| Formula | Space group | Case | Theory | Remark | net μ_spin per cell [Bohr magnetons] | Maximum atom-resolved spin moment [Bohr magnetons] |
|---|---|---|---|---|---|---|
| Li6GeMoO8 | P2 | F_O center (next to 5 Li and 1 Mo), 6.25% F | PBEsol | - | 1 | 0.748 |
| NaHS | P21/m | V_Na[0] center, 36-atom cell | LDA | doubtful | 0.001 | 0.000 |